Q: What does DFT-r2SCAN give for KSc₃Cr₂O₁₄H₆ (R3̄m)?
A: The in-plane (ab) electron effective mass is 12 m_0 and the me* along c is 11 m_0.

Task: estimate the DFT-r2SCAN result for monoclinic Ga₂S₃.
Answer: me* (20° from c*) 0.23 m_0, electron effective mass at 20° from the a axis 0.31 m_0 and effective electron mass in the b direction 0.37 m_0

Q: What does DFT-r2SCAN give for TcSrH₉ (P6₃/mmc)?
A: The in-plane (ab) electron effective mass is 1.9 m_0 and the me* along c is 0.78 m_0.

Q: What does r2SCAN+rVV10 give for K₄N₂Br₃ (C2/c)?
A: The electron effective mass at 18° from the a axis is 20 m_0.